Computed values

Task: estimate the HSE06-D3//r²SCAN+rVV10 result for AlMe3 adsorbed on bare α-Al2O3(0001) (molecular adsorbate, areal density 0.73 nm⁻²) (remark: not checked against measurements; counts from the monomer, though the vapour can be largely dimers; at best metastable, as a reacted form is lower in r2SCAN+rVV10).
Answer: adsorption energy (negative if bound) -4.04 eV

Task: estimate the CCSD(T)-corrected RPA+rSE//r²SCAN+rVV10 result for HBr on α-cristobalite SiO₂(101) with 2.4 trimethylsiloxy and 2.4 OH groups per nm² (molecular adsorbate, areal density 0.61 nm⁻²) (remark: not checked against measurements; one of several forms of this termination).
Answer: adsorption energy (negative if bound) -0.37 eV